Simulation summary

Crystal & System & Theory & Remark & Result \\
\hline
rhombohedral YOF & B substituting for F (B$_\text{F}$), in the growth that favours it most, with chemical potentials relative to the elements of -0.64 eV for B and -5.94 eV for F & r2SCAN with HSE06 band edges & not checked against measurements & formation energy with Fermi level at valence band top (charge +3) -7.32 eV; formation energy with Fermi level at valence band top (charge +2) -3.61 eV; formation energy with Fermi level at valence band top (charge +1) 0.65 eV; formation energy with Fermi level at valence band top (charge 0) 5.33 eV; formation energy with Fermi level at valence band top (charge -1) 10.75 eV; formation energy with Fermi level at valence band top (charge -2) 15.56 eV \\
Al + Cd system (two neutral atoms in free space) & lowest electronic state found, classical scattering by the repulsive part of the potential, by centre-of-mass energy & scalar-relativistic MP2 & not checked against measurements & momentum-transfer cross section (at 100 eV) 3.73 Å²; momentum-transfer cross section (at 300 eV) 2.29 Å²; momentum-transfer cross section (at 1000 eV) 1.14 Å²; momentum-transfer cross section (at 3000 eV) 0.543 Å² \\